DFT results

| formula | symmetry | case | functional | remark | result |
|---|---|---|---|---|---|
| Rb4HFBr2 | P2/m, monoclinic | - | DFT (PBEsol) | - | mean electronic relative permittivity 2.626; long-wavelength refractive index (mean over directions) 1.620 |
| Pb5Se4Te | R-3m, rhombohedral | under 6 GPa | DFT (PBEsol) | - | lowest optical phonon at the zone centre (negative if imaginary) 40.85 cm⁻¹ |
| MgGaPO | Pca21, orthorhombic | - | DFT (r2SCAN) | - | hole mass (harmonic mean over directions) 2.401 m_e |
| LaTiCu2Ga | I-4m2 | - | DFT (PBEsol) | without LO-TO splitting | top optical phonon 224 cm-1 |
| MgScNO | P4/mmm | at 7.5 GPa | DFT (r2SCAN) | - | volume 10.2 Å³/atom |
| LaY3Pd4O10 | Pm, monoclinic | -2.4% (001) biaxial strain | DFT (PBEsol) | without LO-TO splitting | top optical phonon 632 cm-1 |
| PtCu2Al3 | Cmmm, orthorhombic | - | MACE-MPA-0 (machine-learned potential) | - | shear modulus (Hill average) 41.71 GPa; Young's modulus (Hill average) 114.2 GPa; Poisson's ratio (Hill average) 0.369; longitudinal speed of sound in a polycrystal 4.974 km/s; transverse speed of sound in a polycrystal 2.266 km/s; elastic Debye temperature 317.5 K |
| Pb2Ge2PAs3 | C2 | on the lattice of Cd2Ge2PAs3 | DFT (PBEsol) | without LO-TO splitting | top optical phonon 373 cm-1 |